DFT results

At the r2SCAN level, layered hexagonal (held flat) Al0.75Sc0.25N with Ga on 16.7% of the cation sites (clamped to the wurtzite phase's (0001) plane at -1% biaxial strain, one quasi-random Al28Sc12Ga8N48 cell) (remark: not checked against measurements) shows an a-axis length of 3.199 angstrom and a cell length c of 4.647 angstrom.
According to PBEsol, La- and Ta-codoped o-HfO$_2$ (Pca2₁), La at 6.25% and Ta at 6.25% of the cation sublattice (fully relaxed, single Hf$_{28}$La$_2$Ta$_2$O$_{64}$ SQS) (remark: not checked against measurements) has an a-axis length of 5.251 angstrom, a unit-cell parameter b of 5.057 angstrom and a cell length c of 5.077 angstrom.
At the PBEsol level, polar orthorhombic (Pca21) HfO$_2$ with Ca on 6.25% of the cation sites and compensating vacancies on 3.12% of the O sites ((001) film, biaxial strain ε = -2%, one quasi-random cation arrangement in a Hf$_{30}$Ca$_2$O$_{62}$ cell) (remark: not checked against measurements) shows an a-axis length of 5.133 angstrom, a unit-cell parameter b of 4.921 angstrom and a cell length c of 5.154 angstrom.
According to r2SCAN+rVV10, perovskite-type SrZrO$_3$ (coherently strained (110) film, biaxial ε$_∥$ = 0%, P-1 symmetry, referred to pseudocubic axes with b ≥ a) (remark: not checked against measurements) has a unit-cell dimension a of 4.095 angstrom, a b lattice parameter of 4.104 angstrom, a unit-cell dimension c of 4.100 angstrom, a unit-cell volume per formula unit (V/Z) of 68.91 Å3, an average bond angle at the anions bridging octahedra of 155.7 degrees and a max(abs(α − 90°), abs(β − 90°), abs(γ − 90°)) of 0.2 degrees.
According to r2SCAN+rVV10, wurtzite-type AlN with zinc substituted on 16.7% and zirconium on 16.7% of the cation sites ((0001) film, biaxial strain ε = -1%, one quasi-random cation arrangement in an Al$_{32}$Zn$_8$Zr$_8$N$_{48}$ cell) (remark: not checked against measurements) has an a-axis length of 3.188 angstrom and a cell length c of 5.106 angstrom.
At the r2SCAN level, tetragonal Ga$_4$Ba in I4/mmm shows a unit cell dimension a of 4.566 angstrom and a cell length c of 10.727 angstrom. In experiments on it, a = 4.555, c = 10.8 Å (BaAl4 type).
At the RPBE level, hexagonal Co in P6$_3$/mmc (P = 8 GPa, hydrostatic and constant) shows a unit cell dimension a of 2.486 angstrom and a cell length c of 4.019 angstrom.
At the r2SCAN+rVV10 level, polar orthorhombic (Pca21) ZrO2 with Al on 6.25% of the cation sites, Y on 6.25% of the cation sites and compensating vacancies on 3.12% of the O sites (stress-free, one quasi-random Zr28Al2Y2O62 cell) (remark: not checked against measurements; a more distorted form of the stress-free polar phase is lower) shows an a-axis length of 5.276 angstrom, a unit-cell parameter b of 5.072 angstrom and a cell length c of 5.087 angstrom.
At the PBEsol level, rutile TiO2 with 1 Ga for Ti and 1 V for Ti in 8 formula units (lowest arrangement found, stress-free, space group P1, the ideal rutile cell's axes a ≤ b) (remark: not checked against measurements) shows a unit-cell dimension a of 4.600 angstrom, a b lattice parameter of 4.601 angstrom, a unit-cell dimension c of 2.933 angstrom, a unit-cell volume per formula unit (V/Z) of 31.04 Å3 and a max(abs(α − 90°), abs(β − 90°), abs(γ − 90°)) of 0.8 degrees.
At the r2SCAN level, tetragonal Bi$_2$AuLa in P4/nmm (remark: without dispersion, so weakly bound layers or chains may lie too far apart) shows a unit cell dimension a of 4.697 angstrom and a cell length c of 10.223 angstrom.
According to LDA, rutile TiO2 with 1 Gd for Ti and 1 Ta for Ti in 8 formula units (lowest arrangement found, stress-free, space group P1, the ideal rutile cell's axes a ≤ b) (remark: not checked against measurements) has a unit-cell dimension a of 4.649 angstrom, a b lattice parameter of 4.654 angstrom, a unit-cell dimension c of 3.013 angstrom, a unit-cell volume per formula unit (V/Z) of 32.58 Å3 and a max(abs(α − 90°), abs(β − 90°), abs(γ − 90°)) of 1.6 degrees.
According to r2SCAN, tetragonal RhNiP in P4/nmm has a unit cell dimension a of 3.491 angstrom and a cell length c of 5.832 angstrom.
According to r2SCAN+rVV10, a (001) superlattice of anatase TiO2 and GeO2 (2 and 2 cation planes in turn, stress-free, space group P21/m, the ideal anatase cell's axes a ≤ b) (remark: not checked against measurements) has a unit-cell dimension a of 3.694 angstrom, a b lattice parameter of 3.735 angstrom, a unit-cell dimension c of 9.471 angstrom, a unit-cell volume per formula unit (V/Z) of 32.66 Å3 and a max(abs(α − 90°), abs(β − 90°), abs(γ − 90°)) of 0.2 degrees.
According to PBEsol, B2 BePd (remark: the lattice has imaginary phonons at 295 K in one or more functionals) has a unit cell dimension a of 2.7977 angstrom. In experiments on it, a = 2.813 Å (CsCl type).
At the PBEsol level, o-ZrO$_2$ (Pca2₁, polar) with 1.56% of O sites vacant and uncompensated (Zr$_{32}$O$_{63}$ cell, film with (001) orientation at 0% equibiaxial strain) (remark: not checked against measurements) shows an a-axis length of 5.255 angstrom, a unit-cell parameter b of 5.051 angstrom and a cell length c of 5.061 angstrom.
According to r2SCAN+rVV10, sphalerite-type GaN with Ca and Ge occupying 8.33% and 8.33% of the cation sublattice, respectively (fully relaxed, single Ga$_{40}$Ca$_4$Ge$_4$N$_{48}$ SQS) (remark: not checked against measurements) has an a-axis length of 4.543 angstrom.
At the PBEsol level, layered-hexagonal GaN with zero layer buckling imposed (epitaxially strained to the (0001) plane of the wurtzite phase at +2% biaxial strain) (remark: not checked against measurements) shows an a-axis length of 3.246 angstrom and a cell length c of 4.877 angstrom.
According to LDA, Mg-doped rocksalt Al$_{0.67}$Sc$_{0.33}$N with 18.8% cation substitution and charge-compensating vacancies on 6.25% of the nitrogen sites (fully relaxed, single Al$_{23}$Sc$_{16}$Mg$_9$N$_{45}$ SQS) (remark: not checked against measurements) has an a-axis length of 4.247 angstrom.
According to LDA, r-SnO$_2$ (rutile phase) (stress-free, space group P42/mnm, the ideal rutile cell's axes a ≤ b) (remark: this method missed its lab check) has a unit-cell dimension a of 4.724 angstrom, a b lattice parameter of 4.724 angstrom, a unit-cell dimension c of 3.192 angstrom and a unit-cell volume per formula unit (V/Z) of 35.62 Å3.
According to r2SCAN+rVV10, polar orthorhombic (Pca21) Hf$_{0.5}$Zr$_{0.5}$O$_2$ with Y on 6.25% of the cation sites and compensating vacancies on 1.56% of the O sites ((111) film, biaxial strain ε = -1%, one quasi-random cation arrangement in a Hf$_{15}$Zr$_{15}$Y$_2$O$_{63}$ cell) (remark: not checked against measurements) has an a-axis length of 5.233 angstrom, a unit-cell parameter b of 5.040 angstrom and a cell length c of 5.083 angstrom.
At the LDA level, rutile TiO2 with 2 Sc for Ti and 1 O vacancy in 8 formula units (lowest arrangement found, (101) film clamped to the lattice of SnO2, space group P1, the ideal rutile cell's axes) (remark: not checked against measurements) shows a unit-cell dimension a of 4.700 angstrom, a b lattice parameter of 4.727 angstrom, a unit-cell dimension c of 3.001 angstrom, a unit-cell volume per formula unit (V/Z) of 33.22 Å3 and a max(abs(α − 90°), abs(β − 90°), abs(γ − 90°)) of 3.6 degrees.
At the r2SCAN level, wurtzite BeO containing 4.17 at.% magnesium relative to total cations (fully relaxed, single Be$_{46}$Mg$_2$O$_{48}$ SQS) (remark: not checked against measurements) shows an a-axis length of 2.717 angstrom and a cell length c of 4.400 angstrom.
According to r2SCAN, Zr-doped o-HfO$_2$ (Pca2₁) at 75% of the cation sites, with the dopants layered in successive adjacent cation planes perpendicular to b (supercell of Zr$_{24}$Hf$_8$O$_{64}$, σ$_{ij}$ = 0 for all components) has an a-axis length of 5.276 angstrom, a unit-cell parameter b of 5.062 angstrom and a cell length c of 5.087 angstrom.
At the r2SCAN+rVV10 level, rock salt Ga0.75Sc0.25N with In on 8.33% of the cation sites (stress-free, one quasi-random Ga32Sc12In4N48 cell) (remark: not checked against measurements) shows an a-axis length of 4.329 angstrom.